Simulation summary

crystal & symmetry & system & method & result & measured \\
\hline
CsCl-type RuSi & Pm-3m & +1% biaxial strain in the (001) plane & PBE & theoretical density 8.356 g/cm3; mean NN distance 2.555 Å; shortest Si nearest-neighbour distance 2.555 Å; longest Si bond length in the first coordination shell 2.555 Å; strain along the (001) plane normal -0.525 % & unstrained RuSi (β, B2, Pm-3m): density = 8.5 g/cm³ \\
ordered W$_{0.75}$Mo$_{0.25}$Se$_{2}$ & P-6m2, hexagonal & - & rev-vdW-DF2 & theoretical density 8.600 g/cm3; mean NN distance 2.544 Å; cell parameter a 3.302 Å; cell parameter along the c axis 26.15 Å; mean distance between the selenium site and the 3 closest atoms 2.544 Å & - \\
HfTaSi$_{3}$Ge & Cm, monoclinic & - & r²SCAN & theoretical density 8.981 g/cm3; mean NN distance 2.547 Å; cell parameter a 7.261 Å; b lattice parameter 7.253 Å; cell parameter along the c axis 7.477 Å; conventional unit-cell parameter β 104.1 deg & - \\
cadmium(II) sulfide & P3$_{2}$21, trigonal & - & rev-vdW-DF2 & theoretical density 5.680 g/cm3; cell parameter along the c axis 9.512 Å & CdS (hexagonal, P63mc): density = 4.82 g/cm³ (298 K) \\
romarchite (stannous oxide) & - & relaxed from P4/nmm & r2SCAN+rVV10 & theoretical density 6.515 g/cm3; mean NN distance 2.221 Å; cell parameter a 3.800 Å; cell parameter along the c axis 4.755 Å; shortest Sn nearest-neighbor distance 2.221 Å & density = 6.446 g/cm³ (tetragonal, 273 K), a = 3.796 Å (litharge type (B10)) \\
ordered Sb$_{2}$S$_{1.5}$Te$_{1.5}$ & Cm, monoclinic & - & PBE+D3(BJ) & theoretical density 5.796 g/cm3; mean NN distance 2.762 Å; cell parameter a 19.72 Å; b lattice parameter 4.084 Å; cell parameter along the c axis 6.970 Å; conventional unit-cell parameter β 99.58 deg & - \\
ordered SnS$_{1.25}$Se$_{0.75}$ & P3m1, trigonal & - & PBE+D3(BJ) & theoretical density 5.384 g/cm3; mean NN distance 2.703 Å; cell parameter a 3.698 Å; cell parameter along the c axis 22.71 Å; mean distance between the tin site and the 6 closest atoms 2.709 Å & - \\
Zr3CN2 & C2/m & C2/m order with 50% unlike pairs & PBE & theoretical density 6.971 g/cm3; mean NN distance 2.303 Å; cell parameter a 17.02 Å; b lattice parameter 3.279 Å; cell parameter along the c axis 5.678 Å; conventional unit-cell parameter β 109.4 deg & - \\
hafnium orthosilicate & Cmc2$_{1}$, orthorhombic & - & PBEsol & theoretical density 3.252 g/cm3; mean NN distance 1.676 Å; cell parameter a 5.807 Å; b lattice parameter 10.06 Å; cell parameter along the c axis 9.459 Å; mean distance between the hafnium site and the 4 closest atoms 1.928 Å & HfSiO4 (hafnon, zircon type, I41/amd): density = 7 g/cm³ \\
scandium bismuth oxide (ScBiO$_{3}$) & R32, rhombohedral & - & PBEsol & theoretical density 7.247 g/cm3; mean NN distance 2.159 Å; cell parameter a 5.704 Å; cell parameter along the c axis 14.73 Å; mean distance between the bismuth site and the 6 closest atoms 2.388 Å & - \\
face-centered cubic iridium & - & - & PBE & theoretical density 22.10 g/cm3; mean NN distance 2.734 Å; cell parameter a 3.866 Å; mean distance between the iridium site and the 12 closest atoms 2.734 Å & density = 22420 kg/m³ (at STP), a = 3.83 Å (fcc, 298 K) \\
Ge$_{5}$Sn & R32, rhombohedral & - & PBE & theoretical density 6.416 g/cm3; mean NN distance 2.970 Å; cell parameter a 5.305 Å; cell parameter along the c axis 15.35 Å; mean distance between the germanium site and the 12 closest atoms 3.089 Å & - \\
intermetallic KNaInHg & P4/nmm, tetragonal & - & PBE & theoretical density 4.797 g/cm3; mean NN distance 3.482 Å; cell parameter a 5.135 Å; cell parameter along the c axis 9.914 Å; mean distance between the potassium site and the 14 closest atoms 3.788 Å & - \\
BaCdF$_{2}$Cl$_{2}$ & R-3m, rhombohedral & - & PBE & theoretical density 4.199 g/cm3; mean NN distance 2.713 Å; cell parameter a 4.247 Å; cell parameter along the c axis 27.24 Å; mean distance between the cadmium site and the 6 closest atoms 2.537 Å & - \\
Sr3CoFe2O6 & P4/mmm & - & PBE & theoretical density 5.433 g/cm3; mean NN distance 2.121 Å; cell parameter a 3.910 Å; cell parameter along the c axis 10.59 Å; mean distance between the cobalt site and the 4 closest atoms 1.955 Å & - \\
titanium cobalt palladium silicide (TiCo$_{2}$PdSi$_{8}$) & P4/mmm, tetragonal & - & PBE & theoretical density 4.723 g/cm3; mean NN distance 2.355 Å; cell parameter a 3.661 Å; cell parameter along the c axis 13.04 Å; mean distance between the titanium site and the 8 closest atoms 2.659 Å & - \\
Sn2HfZrO6 & P4mm & - & r²SCAN & theoretical density 7.034 g/cm3; mean NN distance 2.090 Å; cell parameter a 5.766 Å; cell parameter along the c axis 4.282 Å; mean distance between the tin site and the 4 closest atoms 2.436 Å & - \\
PbHgS2 & R-3m & - & PBEsol & theoretical density 8.562 g/cm3; mean NN distance 2.803 Å; cell parameter a 4.047 Å; cell parameter along the c axis 19.35 Å; mean distance between the mercury site and the 6 closest atoms 2.764 Å & - \\
disodium peroxide & Immm, orthorhombic & - & PBE & theoretical density 2.350 g/cm3; mean NN distance 1.962 Å; cell parameter a 3.635 Å; b lattice parameter 4.919 Å; cell parameter along the c axis 6.163 Å; mean distance between the sodium site and the 6 closest atoms 2.408 Å & NaO (hexagonal, P-62m): density = 2.6 g/cm³ \\
strontium tin hafnium oxide (SrSnHf$_{2}$O$_{6}$) & P4/mmm, tetragonal & - & PBEsol & theoretical density 7.971 g/cm3; mean NN distance 2.214 Å; cell parameter a 4.094 Å; cell parameter along the c axis 8.193 Å; mean distance between the strontium site and the 12 closest atoms 2.877 Å & - \\
Ge$_{2}$Al$_{2}$S$_{5}$ & P-3m1, trigonal & - & rVV10 & theoretical density 3.365 g/cm3; mean NN distance 2.545 Å; cell parameter a 3.664 Å; cell parameter along the c axis 15.26 Å; average first-shell bond length around the S site 2.613 Å & - \\
tin carbide (Sn$_{7}$C) & Cm, monoclinic & - & r²SCAN & theoretical density 5.896 g/cm3; mean NN distance 2.532 Å; cell parameter a 16.10 Å; b lattice parameter 4.391 Å; cell parameter along the c axis 7.482 Å; conventional unit-cell parameter β 116.2 deg & - \\
ordered Hg$_{0.8}$Zn$_{0.2}$Se & R3m, rhombohedral & - & PBEsol & theoretical density 7.584 g/cm3; mean NN distance 2.592 Å; cell parameter a 4.269 Å; cell parameter along the c axis 52.55 Å; mean distance between the selenium site and the 4 closest atoms 2.621 Å & - \\
magnesium osmium nitride (Mg$_{4}$OsN$_{4}$) & P-43m, cubic & - & PBEsol & theoretical density 5.100 g/cm3; mean NN distance 2.071 Å; cell parameter a 4.818 Å; mean distance between the osmium site and the 4 closest atoms 2.040 Å & - \\